{"compound": "gas-phase dissociative ionization e⁻ + nHexNH2 → NH2CH2CH2CH2CH2 + C2H5⁺ + 2 e⁻", "system": "parent molecule: hexylamine", "method": "ωB97M-V//ωB97X-D3(BJ)", "thermochemical reaction threshold ΔE(0 K) [eV]": 11.72}
{"compound": "Mo", "space_group": "Im-3m", "system": "under uniaxial tension along [221], all other stress components relaxed", "method": "r2SCAN meta-GGA", "[1-10] lateral strain at a longitudinal tensile strain of 1% [%]": -0.4, "[1-10] lateral strain at a longitudinal tensile strain of 2.5% [%]": -1.0, "[1-10] lateral strain at a longitudinal tensile strain of 5% [%]": -1.8, "[1-10] lateral strain at a longitudinal tensile strain of 7.5% [%]": -2.4, "[1-10] lateral strain at a longitudinal tensile strain of 10% [%]": -3.1, "[1-10] lateral strain at a longitudinal tensile strain of 12.5% [%]": -3.7}
{"compound": "wurtzite-structure GaN with 16.7% of its cation sites occupied by Y", "system": "cell and ions relaxed to zero stress, single Ga40Y8N48 SQS cell", "method": "r2SCAN meta-GGA", "remark": "the same calculation in r2SCAN+rVV10 missed its lab check", "ion-clamped dielectric constant perpendicular to c": 5.74, "extraordinary component of the high-frequency dielectric tensor, E ∥ c": 5.84}
{"compound": "vacancy-compensated HfO2:Y (space group Pca21, 12.5 at.% Y on a cation basis, 3.12% of O sites empty, dopants filling neighboring cation planes ⊥ c in turn)", "system": "cell and ions relaxed to zero stress, Hf28Y4O62 cell, single-domain state, 1 along the long axis, 3 along P measured from the fluorite phase", "method": "HSE06 hybrid DFT", "remark": "not checked against measurements; a more distorted form of the stress-free polar phase is lower", "piezoelectric constant e33 [C/m²]": -0.97, "piezoelectric constant e31 [C/m²]": -1.28, "piezoelectric constant e32 [C/m²]": -1.02, "piezoelectric constant e15 [C/m²]": -0.10, "piezoelectric constant e24 [C/m²]": 0.49}